Simulation summary

Q: What does r2SCAN+rVV10 give for bare TiN(100) (remark: the program warned about an electronic state)?
A: The d-band center of surface-layer Ti relative to the Fermi level is 0.83 eV.

Task: estimate the PBEsol result for Ti(0001) under 3% of biaxial compression (remark: the program warned about an electronic state; the clean slab's structure differs between functionals).
Answer: d-band center of surface-layer Ti relative to the Fermi level 1.12 eV

Q: What does r2SCAN+rVV10 give for bare TiC(100)?
A: The d-band center of surface-layer Ti relative to the Fermi level is 1.91 eV.